Computed values

cubic Y2O3 [Ia-3], F on O's site next to Si on Y's site, charge -2, on the Y site with 6 O at 2.25 to 2.33 Å
functional: r²SCAN
Bader charge of Y (one atom 3.7 Å from the defect's centre): 2.09 e
Bader charge of Y (one atom 3.9 Å from the defect's centre): 2.13 e
Bader charge of O (one atom 4.0 Å from the defect's centre): -1.42 e
Bader charge of O (mean over 2 atoms 4.3 Å from the defect's centre): -1.46 e
Bader charge of Y (mean over 2 atoms 4.3 Å from the defect's centre): 2.20 e
Bader charge of Y (one atom 5.5 Å from the defect's centre): 2.18 e